RPBE//rev-vdW-DF2 gives the step HI* + F* → HF* + I* on Ru(0001) with a preadsorbed F coverage of 11.8 nm⁻² (slab cell with a surface area of 1.02 nm²) (remark: an adsorbed state may be short-lived; the barrier may be far too high, as the top wasn't joined to the reactant; a lower path, on which other bonds change too, may exist; no saddle, as the path falls straight to the products) a proposed-path E_max relative to infinitely separated product adsorbates of 2.59 eV. rev-vdW-DF2 predicts that N2O* → NO* + N* on Mo(110) already carrying 10.7 × 10¹⁴ O adatoms/cm² (slab cell with a surface area of 1.12 nm²) (remark: this method missed its lab check on clean surfaces' barriers; the layer rearranges into a higher form than its reference, and a lower one may exist; the layer has a lower arrangement that the search missed; the barrier may be far too high, as the path may not begin at the reactant's lowest pose; the barrier may be far too high, as the top wasn't joined to the reactant; no saddle, as the path falls straight to the products) has a proposed-path E_max relative to infinitely separated product adsorbates of 3.03 eV. RPBE//rev-vdW-DF2 gives the reaction O3* → O2* + O* on Rh(111) precovered with 1.3 hfac per nm² (1.57 nm² cell, hfac: hexafluoroacetylacetonate) (remark: no saddle, as the path falls straight to the products; a reactant or product has no intact minimum) a proposed-path E_max relative to infinitely separated product adsorbates of 2.29 eV and a highest energy on the proposed pathway, relative to the vapour-phase reactant of -1.70 eV. RPBE//rev-vdW-DF2 gives the reaction Co(CO)2* → Co(CO)* + CO* on Al/Co-terminated CoAl(110) precovered with 5.5 AlCl per nm² (slab cell with a surface area of 0.91 nm²) (remark: no saddle, as the path falls straight to the products) a proposed-path E_max relative to infinitely separated product adsorbates of 0.47 eV. optB88-vdW//rev-vdW-DF2 gives SiH2Cl2* → SiHCl2* + H* on Cl-precovered, Si-terminated NbSi2(10-12) (9.1 Cl/nm²) (slab cell with a surface area of 1.53 nm²) (remark: the same calculation in rev-vdW-DF2 missed its lab check on clean surfaces' barriers; the surface itself rearranges; the layer rearranges into a higher form than its reference, and a lower one may exist; the layer rearranges into a lower form than its reference; the layer has a lower arrangement that the search missed; counts from the reactant's rearranged layer; the top may be too high, as its layer is in a higher form than the reactant's; the search may have missed a lower arrangement of the layer; may include a further rebuilding of the surface; the barrier may be far too high, as the top wasn't joined to the reactant; no saddle, as the path falls straight to the products) a proposed-path E_max relative to infinitely separated product adsorbates of 1.43 eV.